## near-interface V_N, Si3N4 on the polar faces of GaN, 4.0 Å into amorphous Si3N4 from interface 2 (N face, (000-1), of GaN), site bonded to 3 Si
HSE06 results
remark: one site in one model; one charge is only metastable; this method missed its lab check
energy of the +1/0 transition level relative to the valence-band edge of GaN: 3.68 eV
CTL (+1/0) depth below the GaN CBM: -0.47 eV
thermodynamic transition level ε(+1/0) relative to the valence band maximum of amorphous Si3N4: 3.29 eV
thermodynamic transition level (+1/0), energy below the conduction band minimum of amorphous Si3N4: 1.16 eV

## RuAl (ruthenium monoaluminide) in Pm-3m, #221, bound C–vacancy pair, with the vacancy on the Al site,, C coordinated by 4 Ru and 1 Al, vacancy formation energy included, C from CH4 releasing H2, removed Al referenced to elemental Al
r²SCAN results
remark: not checked against measurements
solution energy without ZPE correction: 5.31 eV
ZPE-corrected solution energy: 4.74 eV

## wurtzite aluminium nitride in P63mc, #186, P_Al, -1 charge state, S = 1/2, symmetry close to Cs
PBEsol on HSE06 geometries results
remark: this charge is never the stable one
total spin-up minus spin-down population of the Al atoms: 0.16 electrons
total spin-up minus spin-down population of the N atoms: 0.38 electrons
total spin-up minus spin-down population of the P atoms: 0.46 electrons

## hcp Ru (30-34)[1-210] symmetric tilt boundary
r²SCAN results
remark: this method missed its lab check
grain boundary energy per unit area: 1.779 J/m^2
ΔV/A: 0.25 Å

## TiO2 (anatase), (100) film at -0.5% biaxial strain, space group Imma, the ideal anatase cell's axes, single domain at 0 K and fixed strain
PBEsol results
remark: the same calculation in r2SCAN+rVV10 missed its lab check
effective dielectric constant perpendicular to the film plane over a ±1 MV/cm field range: 66.6
induced OOP polarization at a bias field of 1 MV/cm: 5.81 μC/cm2
volumetric energy storage density (ESD) at 1 MV/cm applied across the film thickness: 2.89 J/cm³

## Ru in place of one Al atom 2.5 Å below the Al/Sc-terminated Al3Sc(111) surface
rev-vdW-DF2 results
remark: this method missed its lab check on pure metals
Ru-for-Al substitution energy vs. solid ruthenium and aluminum: -0.03 eV
ΔE_seg (this site minus the equivalent site at 4.9 Å depth): 0.05 eV

## monoclinic zirconium(IV) oxide, Al_Zr-C_O associate, charge +3, at a 3-fold site of O, C1 symmetry, atom: the defect's Al, with 4 O and 1 C as neighbours
r²SCAN results
on-site IFC along the stiffest principal axis (rest of the lattice fixed): 32.2 eV/Å²
on-site force constant along the intermediate principal axis (all other atoms fixed): 20.1 eV/Å²
on-site force constant along the softest direction (all other atoms fixed): 15.7 eV/Å²

## monoclinic hafnium(IV) oxide, As_O, charge 0, spin 1/2, on the O site with 3 Hf at a mean 2.08 Å, about C1 symmetry, nucleus: O with 4 Hf at 2.16 to 2.24 Å, 2.79 Å from the atom with the most spin
HSE06 results
remark: this charge is never the stable one
¹⁷O A_iso: -43.2 MHz
anisotropic part b of the ¹⁷O hyperfine interaction (A∥ = a_iso + 2b): -10.1 MHz
¹⁷O NQCC: -0.51 MHz
EFG asymmetry parameter η: 0.74
net unpaired spin inside the atomic Voronoi polyhedron: 0.077 electrons
site-projected net spin of s character (PAW sphere): 0.005 electrons

## Al in Fm-3m, in uniaxial strain normal to (111), lateral lattice held
r²SCAN results
remark: not checked against measurements; in r2SCAN an instability sets in before the peak
σ_ideal (uniaxial strain, first true-stress peak): 12.7 GPa
engineering tensile strain at peak stress: 21 %
ideal strength normalized by the longitudinal modulus: 0.081

## Si0.5Ge0.5(100)-(2×1) slab whose dimer atoms each carry one H, C atom (in C2H5; bonded to 3 H and C) of reacted AlEt3 (split into C4H10Al (on Ge) and C2H5 (on Si)), surface coverage 0.82 nm⁻²
r²SCAN ΔSCF on r²SCAN+rVV10 geometries results
remark: its lab check passed, but had no case like this; one random arrangement of the alloy; other products may be lower
C 1s BE (vs. E_vac of the adsorbate-free surface, one-point calibration to experiment): 289.98 eV

## (001) MgO/BeO superlattice in the rock-salt structure, 7 and 1 cation planes in turn, stress-free, space group Pmc21, pseudocubic axes a ≤ b, single domain at 0 K and fixed strain
LDA results
remark: not checked against measurements; functionals give different space groups; r2SCAN+rVV10 misses the rise in permittivity seen in real (Be,Mg)O films
average static permittivity ⟨εs⟩: 11.3
static k value (out of plane): 14.7
a-axis static dielectric constant: 9.55
static relative permittivity along the b axis: 9.65
static k value in the c direction: 14.7

## methylated amorphous SiO2 with 2.8 Si-CH3/nm² and 1.4 OH/nm² (model of SiOCH), reaction O-H* + WCl5 → O-WCl4* + HCl, 1.45 nm² of surface per supercell
optB88-vdW//r²SCAN+rVV10 results
remark: r2SCAN+rVV10 missed its lab check on barriers; one patch of a glass that a learned potential made; the slab may have a lower form
transition-state energy relative to the adsorbed state: 0.60 eV
ΔETS (vs. separated reactants): -0.36 eV

## CH2NCH2* fragmentation step giving CH2N* + CH2* on a HfN(100) slab with an Hf/N mixed termination
rev-vdW-DF2 results
remark: this method missed its lab check; the program warned about an electronic state
activation energy (Ea) relative to the adsorbed reactant state: 1.07 eV

## the gas-phase reaction GeCl2(NH2)2 → GeCl2(NH2) + NH2
PBE0-D3(BJ) results
remark: not checked against measurements
BDE_298: 343.0 kJ/mol
reaction entropy at 298 K and 1 bar: 169 J/(mol K)

## gallium(III) antimonide-I, N_i, optimal growth conditions for doping, N at -1.03 eV on a chemical-potential scale where the pure element is 0
r²SCAN+rVV10 with HSE06 band edges results
remark: an unsure finite-size correction; a lower state may be missing; not checked against measurements
formation energy at the VBM for charge state -1: 4.00 eV
formation energy at the VBM for charge state -3: 6.49 eV
formation energy with the Fermi level at midgap: 3.56 eV

## Si2N2O (disilicon dinitride oxide) in Cmc21, #36, Cr_Si, ground-state structure at each charge state q
r²SCAN results
remark: not checked against measurements
relaxation volume in charge state 0: 5.4 Å³

## ZrP in Fm-3m, r2SCAN structure
HSE06 results
specific Sharvin conductance, (001) plane: 0.693 ×10¹⁵ S/m²
specific Sharvin conductance, (110) plane: 0.790 ×10¹⁵ S/m²
specific Sharvin conductance, (111) plane: 0.838 ×10¹⁵ S/m²

## Li7Ge2 in Cmmm, #65, crystal structure from r2SCAN, cell edges c, a, b in order of increasing length
HSE06 results
average carrier speed at the Fermi level: 6.63 ×10⁵ m/s

## amorphous In-Ga-Zn oxide (In:Ga:Zn = 1:3:6), Ga atom (bonded to 4 O; 3.99 Å from the defect) at an O vacancy (charge +2; the missing O was bonded to 1 Ga and 3 Zn; nearest metals Ga at 2.1 Å, Zn at 2.4 Å, Zn at 2.4 Å, Zn at 2.6 Å and Zn at 2.9 Å)
r²SCAN results
remark: not checked against measurements; a learned potential made the glass; includes a lasting rearrangement of the glass; without the cell's charged background, about 0.2 eV higher per unit of positive charge; with the core hole its sign may differ
initial-state Ga 1s core-level binding energy shift relative to the Ga average in the defect-free film: -0.26 eV
initial-state contribution to the Ga 1s binding energy shift, referenced to the same atom with no defect present: 0.04 eV

## cubic ruthenium tetraoxide
optB88-vdW//rev-vdW-DF2 results
remark: on a k-mesh that can miss the band edges
calculated band gap: 2.43 eV

## reaction 3 Al3Ti(s) + Ti(N(CH3)2)2Cl2(g) → 2/3 AlCl3(s) + 2 AlN(s) + 4 TiC(s) + 19/3 Al(s) + 6 H2(g)
RPBE//rev-vdW-DF2 results
remark: this method missed its lab check, putting depositions too far uphill
reaction energy without zero-point or thermal corrections: -2.84 eV
ΔrG at 200 °C, pi = 1 bar for every gas: -6.40 eV
ΔrG at 300 °C, pi = 1 bar for every gas: -6.86 eV
ΔrG at 400 °C, pi = 1 bar for every gas: -7.34 eV

## wurtzite zinc monoxide, O_i, charge 0, C1 but nearly Cs symmetry, local vibrational mode: the highest of 4, mainly a stretch of O-O
r²SCAN results
fraction of the mode's kinetic energy on one O atom 1.47 Å from the defect O atom: 0.51
proportion of the vibrational mode's kinetic energy localised on the oxygen of the defect: 0.49
vibration angle of the defect's O atom with respect to the c-axis: 49 °

## NiAl (nickel monoaluminide) in Pm-3m, #221, Na_Al
optB86b-vdW on r²SCAN geometries results
remark: not checked against measurements
solution energy of Na relative to bulk Na and bulk Al: 2.81 eV

## bare Cu(111) surface, reaction RuCp2 → C10H9Ru* + H* (by C-H scission; RuCp2 = bis(cyclopentadienyl)ruthenium) at a full inhibitor layer of acetylacetone (enol) (bound by Hacac → C5H7O2* + ½ H2; 2.7 per nm²), 1.48 nm² of surface per supercell
r²SCAN+rVV10 results
remark: the inhibitors move aside, over an unknown barrier
d(C–H) of the reacting pair at the TS: 1.64 Å
d(H–Cu) of the reacting pair at the TS: 1.90 Å
d(C–Cu) of the reacting pair at the TS: 2.01 Å